Calculated properties

SiO2 (space group P41212, #92), α-cristobalite, uniaxial tension along [001], other stresses relaxed by r2SCAN (remark: not checked against measurements; in r2SCAN an instability sets in before the peak; the crystal gives way abruptly) → critical engineering strain εc at peak tensile stress 51.2 %
AlN (aluminum nitride) (space group P63mc, #186), ordered alloy with C substituting for 1 of 8 N atoms, wurtzite structure, neutral Al8N7C supercell, space group Cm, uniaxial tension along [0001], all other stress components relaxed by r2SCAN (remark: not checked against measurements; the structure may change to another form before the highest stress; the cell distorts with no load, and only one orientation of that was followed; earlier instabilities weren't tested) → critical engineering strain εc at peak tensile stress 15.9 %, change in ideal tensile strength relative to the pure host -5.8 %
SiC (space group P63mc), wurtzite structure, in tension along [10-10], other stresses relaxed by RPBE (remark: not checked against measurements) → critical engineering strain εc at peak tensile stress 17.5 %
Ni3Si (nickel silicide) (space group Pm-3m, #221), L1_2 structure, uniaxial tension along [100], all other stress components relaxed by PBEsol (remark: not checked against measurements; in r2SCAN an instability sets in before the peak) → critical engineering strain εc at peak tensile stress 30 %
Re (space group P63/mmc, #194), under uniaxial tension along [2-1-10], all other stress components relaxed by PBEsol (remark: not checked against measurements; in r2SCAN the structure is unstable, or nearly so, even before it's strained; the structure may change to another form before the highest stress; earlier instabilities weren't tested) → critical engineering strain εc at peak tensile stress 14 %